First-principles data

| crystal | space group | system | functional | strain energy [meV/atom] | half-trace of the in-plane stress tensor (compression negative) [GPa] |
|---|---|---|---|---|---|
| orthorhombic In2GaPAs2 | Imm2 | (100)-plane biaxial strain: +1% | PBE | 1.880 | 1.150 |